Simulation summary

As measured, Tl3AsSe3 (R3m) at ambient pressure has a band gap of 1.3 eV. HSE03 gives Tl3AsSe3 (space group R3m) (at 1 GPa) a calculated direct gap E_g,dir of 0.973 eV.